Simulation summary

crystal, symmetry, case, functional, remark, result
Hf2Ti2NbN5, No. 166, -, r2SCAN, -, unit cell dimension a 3.116 Å; cell length c 37.96 Å; mass density 9.608 g/cm³; avg. NN distance r_NN 2.184 Å
C6H6AlIO2, No. 2, at 1 gigapascals, rVV10, doubtful, hole eff. mass (directional harmonic avg.) 2.277 m_0